Calculated properties

[MGGAC] fcc Xe (space group Fm-3m): hole mass (harmonic mean over directions) = 1.668 m_e
[TASK] N (space group #194), (0001) plane strained biaxially by -1% (remark: doubtful): hole mass (harmonic mean over directions) = 3.555 m_e